DFT-r2SCAN predicts that Al3ZnPd2Zr3 in P-62m has an electron occupation of the 3p subshell per aluminum atom of 2.5 and an occupied Al 3p band centre relative to EF of -3.07 eV.
DFT-r2SCAN predicts that Ir4FeY2Si3 in P-4m2 has an electron occupation of the 3p subshell per silicon atom of 2.9 and an occupied Si 3p band centre relative to EF of -4.37 eV.
r2SCAN+rVV10 gives KRb2SbBr6 in P21/c an electron occupation of the 5p subshell per antimony atom of 2.1, an electron occupation of the 4p subshell per bromine atom of 5.6 and a VBM-referenced center of mass of the occupied Br 4p partial DOS of -1.62 eV.
DFT-r2SCAN predicts that In3Pt4Mg in I4/mmm has an electron occupation of the 5d subshell per platinum atom of 9.2, an occupied Pt 5d band centre relative to EF of -3.52 eV, an electron occupation of the 5s subshell per indium atom of 1.1, an occupied In 5s band centre relative to EF of -7.11 eV, an electron occupation of the 5p subshell per indium atom of 2.3 and an occupied In 5p band centre relative to EF of -4.54 eV.
r2SCAN+rVV10 predicts that C6H2Cl3OTl in C2/c has an electron occupation of the 6s subshell per thallium atom of 1.8, a VBM-referenced center of mass of the occupied Tl 6s partial DOS of -3.84 eV, an electron occupation of the 6p subshell per thallium atom of 0.7, a VBM-referenced center of mass of the occupied Tl 6p partial DOS of -4.19 eV, an electron occupation of the 1s subshell per hydrogen atom of 0.7 and a VBM-referenced center of mass of the occupied H 1s partial DOS of -6.47 eV.
r2SCAN+rVV10 gives HgCs2S2 in Pbam an electron occupation of the 5p subshell per cesium atom of 6.0, a VBM-referenced center of mass of the occupied Cs 5p partial DOS of -7.84 eV, an electron occupation of the 5d subshell per mercury atom of 9.9, a VBM-referenced center of mass of the occupied Hg 5d partial DOS of -6.57 eV, an electron occupation of the 3p subshell per sulfur atom of 5.2 and a VBM-referenced center of mass of the occupied S 3p partial DOS of -1.05 eV.
DFT-r2SCAN predicts that Ba3Mg4Sn4 in Immm has an electron occupation of the 5p subshell per barium atom of 6.0, an occupied Ba 5p band centre relative to EF of -13.96 eV, an electron occupation of the 5s subshell per tin atom of 1.7, an occupied Sn 5s band centre relative to EF of -7.35 eV, an electron occupation of the 5p subshell per tin atom of 4.2 and an occupied Sn 5p band centre relative to EF of -1.94 eV.
r2SCAN+U+rVV10 predicts that AuFe2RbI8 in C2/m has an electron occupation of the 4p subshell per rubidium atom of 6.0, a VBM-referenced center of mass of the occupied Rb 4p partial DOS of -10.75 eV, an electron occupation of the 3d subshell per iron atom of 6.1, a VBM-referenced center of mass of the occupied Fe 3d partial DOS of -5.50 eV, an electron occupation of the 5d subshell per gold atom of 9.6 and a VBM-referenced center of mass of the occupied Au 5d partial DOS of -3.34 eV.
DFT-r2SCAN predicts that GaAuAgMg2 in P21/m has an electron occupation of the 4p subshell per gallium atom of 2.8 and an occupied Ga 4p band centre relative to EF of -3.49 eV.
r2SCAN+rVV10 gives C9H6Cl3NO in P21/c an electron occupation of the 2p subshell per carbon atom of 2.6, a VBM-referenced center of mass of the occupied C 2p partial DOS of -5.10 eV, an electron occupation of the 1s subshell per hydrogen atom of 0.7, a VBM-referenced center of mass of the occupied H 1s partial DOS of -5.79 eV, an electron occupation of the 2p subshell per oxygen atom of 4.6 and a VBM-referenced center of mass of the occupied O 2p partial DOS of -3.69 eV.
r2SCAN+rVV10 gives CrPd2Se6 in C2/m an electron occupation of the 4d subshell per palladium atom of 8.7, an occupied Pd 4d band centre relative to EF of -3.88 eV, an electron occupation of the 3d subshell per chromium atom of 4.8, an occupied Cr 3d band centre relative to EF of -1.99 eV, an electron occupation of the 4p subshell per selenium atom of 4.3 and an occupied Se 4p band centre relative to EF of -2.96 eV.
DFT-r2SCAN predicts that Ga4Ti2Tb in I4/mmm has an electron occupation of the 4p subshell per gallium atom of 2.3 and an occupied Ga 4p band centre relative to EF of -3.03 eV.
DFT-r2SCAN gives SnBaGeO5 in C2/c an electron occupation of the 5p subshell per barium atom of 5.9, a VBM-referenced center of mass of the occupied Ba 5p partial DOS of -9.73 eV, an electron occupation of the 5s subshell per tin atom of 0.6, a VBM-referenced center of mass of the occupied Sn 5s partial DOS of -6.51 eV, an electron occupation of the 5p subshell per tin atom of 0.9 and a VBM-referenced center of mass of the occupied Sn 5p partial DOS of -3.78 eV.
DFT-r2SCAN predicts that PtCu2Zn3 in P-3m1 has an electron occupation of the 5d subshell per platinum atom of 9.4, an occupied Pt 5d band centre relative to EF of -3.68 eV, an electron occupation of the 3d subshell per copper atom of 9.8, an occupied Cu 3d band centre relative to EF of -3.28 eV, an electron occupation of the 3d subshell per zinc atom of 10 and an occupied Zn 3d band centre relative to EF of -7.67 eV.
DFT-r2SCAN predicts that NbTa4Ti2 in P-1 has an electron occupation of the 3d subshell per titanium atom of 2.8, an occupied Ti 3d band centre relative to EF of -1.26 eV, an electron occupation of the 5d subshell per tantalum atom of 4.1, an occupied Ta 5d band centre relative to EF of -1.71 eV, an electron occupation of the 4d subshell per niobium atom of 4.4 and an occupied Nb 4d band centre relative to EF of -1.66 eV.
DFT-r2SCAN predicts that Al2C in P-3m1 has an electron occupation of the 3p subshell per aluminum atom of 1.7, an electron occupation of the 2p subshell per carbon atom of 3.9 and an occupied C 2p band centre relative to EF of -3.86 eV.
DFT-r2SCAN predicts that Am4Cu4K2S9 in C2/m has an electron occupation of the 3p subshell per potassium atom of 6.0, an occupied K 3p band centre relative to EF of -14.08 eV, an electron occupation of the 3d subshell per copper atom of 9.7, an occupied Cu 3d band centre relative to EF of -2.33 eV, an electron occupation of the 6d subshell per americium atom of 2.1 and an electron occupation of the 5f subshell per americium atom of 6.5.
r2SCAN+rVV10 gives CeLaTl2Se4 in P2/m an electron occupation of the 6s subshell per thallium atom of 1.9, a VBM-referenced center of mass of the occupied Tl 6s partial DOS of -5.11 eV, an electron occupation of the 6p subshell per thallium atom of 0.9, an electron occupation of the 5d subshell per lanthanum atom of 1.7, an electron occupation of the 4f subshell per lanthanum atom of 0.2 and a VBM-referenced center of mass of the occupied La 4f partial DOS of -2.11 eV.
DFT-r2SCAN predicts that PtIr3Sc2Si4 in P-4m2 has an electron occupation of the 3p subshell per silicon atom of 2.9 and an occupied Si 3p band centre relative to EF of -4.57 eV.
DFT-r2SCAN predicts that SnRb2O2 in P212121 has an electron occupation of the 4p subshell per rubidium atom of 6.0, a VBM-referenced center of mass of the occupied Rb 4p partial DOS of -11.05 eV, an electron occupation of the 5s subshell per tin atom of 1.3, a VBM-referenced center of mass of the occupied Sn 5s partial DOS of -4.91 eV, an electron occupation of the 5p subshell per tin atom of 1.5 and a VBM-referenced center of mass of the occupied Sn 5p partial DOS of -2.39 eV.
r2SCAN+U+rVV10 gives Tl2MnBr2Cl2 in C2/m an electron occupation of the 6s subshell per thallium atom of 1.9, a VBM-referenced center of mass of the occupied Tl 6s partial DOS of -3.56 eV, an electron occupation of the 6p subshell per thallium atom of 0.8, an electron occupation of the 3d subshell per manganese atom of 5.2, a VBM-referenced center of mass of the occupied Mn 3d partial DOS of -3.21 eV and an electron occupation of the 4p subshell per bromine atom of 5.5.
DFT-r2SCAN predicts that Ga2YLaO6 in Pmc21 has an electron occupation of the 5d subshell per lanthanum atom of 1.1, a VBM-referenced center of mass of the occupied La 5d partial DOS of -2.32 eV, an electron occupation of the 4f subshell per lanthanum atom of 0.2, a VBM-referenced center of mass of the occupied La 4f partial DOS of -1.45 eV, an electron occupation of the 4d subshell per yttrium atom of 1.1 and a VBM-referenced center of mass of the occupied Y 4d partial DOS of -2.39 eV.
DFT-r2SCAN predicts that Sn4Pt3IrCa2 in P-4m2 has an electron occupation of the 5p subshell per tin atom of 2.9 and an occupied Sn 5p band centre relative to EF of -3.67 eV.
DFT-r2SCAN gives ScRhPdPt in Pmmm an electron occupation of the 3d subshell per scandium atom of 1.8, an occupied Sc 3d band centre relative to EF of -2.71 eV, an electron occupation of the 4d subshell per rhodium atom of 8.4, an occupied Rh 4d band centre relative to EF of -2.19 eV, an electron occupation of the 4d subshell per palladium atom of 9.2 and an occupied Pd 4d band centre relative to EF of -3.25 eV.
r2SCAN+rVV10 gives Cr3RbTe5 in C2/m an electron occupation of the 4p subshell per rubidium atom of 6.0, a VBM-referenced center of mass of the occupied Rb 4p partial DOS of -12.31 eV, an electron occupation of the 3d subshell per chromium atom of 4.8, a VBM-referenced center of mass of the occupied Cr 3d partial DOS of -2.58 eV, an electron occupation of the 5s subshell per tellurium atom of 1.8 and a VBM-referenced center of mass of the occupied Te 5s partial DOS of -11.45 eV.
r2SCAN+U predicts that Ni2MnO5B in Pbam has an electron occupation of the 3d subshell per nickel atom of 8.2, a VBM-referenced center of mass of the occupied Ni 3d partial DOS of -3.33 eV, an electron occupation of the 3d subshell per manganese atom of 4.9, a VBM-referenced center of mass of the occupied Mn 3d partial DOS of -3.82 eV, an electron occupation of the 2p subshell per boron atom of 1.0 and a VBM-referenced center of mass of the occupied B 2p partial DOS of -5.85 eV.
r2SCAN+U gives Mo2Si4O23P4 in P-1 an electron occupation of the 2p subshell per oxygen atom of 5.0 and a VBM-referenced center of mass of the occupied O 2p partial DOS of -4.21 eV.
r2SCAN+rVV10 gives niobium diselenide in P63mc an electron occupation of the 4d subshell per niobium atom of 4.1, an electron occupation of the 4p subshell per selenium atom of 4.3 and an occupied Se 4p band centre relative to EF of -3.04 eV.
DFT-r2SCAN gives BaAg2In3 in Cmcm an electron occupation of the 5p subshell per barium atom of 6.0, an occupied Ba 5p band centre relative to EF of -14.32 eV, an electron occupation of the 4d subshell per silver atom of 9.8, an occupied Ag 4d band centre relative to EF of -5.19 eV, an electron occupation of the 5s subshell per indium atom of 1.2 and an occupied In 5s band centre relative to EF of -5.83 eV.
DFT-r2SCAN gives MgAgSrF6 in P42nm an electron occupation of the 4d subshell per silver atom of 9.3, a VBM-referenced center of mass of the occupied Ag 4d partial DOS of -2.38 eV, an electron occupation of the 2p subshell per fluorine atom of 5.8 and a VBM-referenced center of mass of the occupied F 2p partial DOS of -2.69 eV.
DFT-r2SCAN gives Bi2AuPd2 in P4/mbm an electron occupation of the 4d subshell per palladium atom of 9.4, an occupied Pd 4d band centre relative to EF of -3.03 eV, an electron occupation of the 5d subshell per gold atom of 9.8, an occupied Au 5d band centre relative to EF of -4.06 eV, an electron occupation of the 6s subshell per bismuth atom of 1.9 and an occupied Bi 6s band centre relative to EF of -10.89 eV.
r2SCAN+rVV10 predicts that Cd2HgSeS2 in Cmc21 has an electron occupation of the 5d subshell per mercury atom of 10, a VBM-referenced center of mass of the occupied Hg 5d partial DOS of -6.21 eV, an electron occupation of the 4d subshell per cadmium atom of 10, a VBM-referenced center of mass of the occupied Cd 4d partial DOS of -7.86 eV, an electron occupation of the 4p subshell per selenium atom of 5.1 and a VBM-referenced center of mass of the occupied Se 4p partial DOS of -1.98 eV.